[r²SCAN+rVV10] rhombohedral Sb3Se2 [R-3m], (0001) face: specific surface energy = 0.28 J/m2
[r²SCAN] La3B2N4 [Immm], (110) surface: specific surface energy = 1.06 J/m2
[r²SCAN+rVV10] orthorhombic FeNb8 [Fmmm], (0 1 1) face: specific surface energy = 2.75 J/m2
[r²SCAN+rVV10] orthorhombic GaCa [Cmcm], (0 1 0) face: specific surface energy = 0.63 J/m2
[r²SCAN] monoclinic Ti8ON3 [P2/m], (1 1 1) face: specific surface energy = 2.44 J/m2
[r²SCAN] hexagonal TlZr4C3 [P63/mmc], (0001) face: specific surface energy = 1.69 J/m2
[r²SCAN] orthorhombic Bi2Au2Ca3 [Cmmm], (0 6 1) face: specific surface energy = 0.60 J/m2
[r²SCAN] melilite-type ZnBa2Ge2O7, (2 0 1) face: specific surface energy = 0.85 J/m2
[r²SCAN] rutile SnO2 [P42/mnm], (1 1 0) face: specific surface energy = 1.35 J/m2
[r²SCAN] orthorhombic Zn2NCl [Pna21], (1 0 0) face: specific surface energy = 0.73 J/m2
[r²SCAN] monoclinic GaSi3C3N [Pm], (0 1 0) face: specific surface energy = 2.69 J/m2
[r²SCAN] SrMg5Sn2 [Immm], (103) surface: specific surface energy = 0.61 J/m2
[r²SCAN] rhombohedral AlFe3Sc2 [R-3m], (21-31) face: specific surface energy = 1.96 J/m2
[r²SCAN+U] alpha-quartz-type BeF2, (11-21) face: specific surface energy = 0.89 J/m2
[r²SCAN+rVV10] monoclinic C2F4 [P21/c], (1 0 -1) face: specific surface energy = 0.13 J/m2
[r²SCAN+rVV10] In3S4 [R-3m], (0001) surface: specific surface energy = 0.14 J/m2